Calculated properties

Q: What does rev-vdW-DF2//r²SCAN+rVV10 give for an inhibitor layer of butylamine (bound by BuNH2 → C4H10N* + ½ H2) on bare tungsten(110) (1.48 nm² surface unit cell) (remark: r2SCAN+rVV10 missed its lab check on layers' densities and losses; this form may be reached only by further steps)?
A: The reaction energy per added molecule from 4 to 4.7 per nm² is -1.28 eV, the reaction energy per added molecule from 4.7 to 5.4 per nm² is -1.36 eV, the reaction energy per added molecule from 5.4 to 6.1 per nm² is -0.74 eV and the reaction energy per added molecule from 6.1 to 6.7 per nm² is 1.41 eV.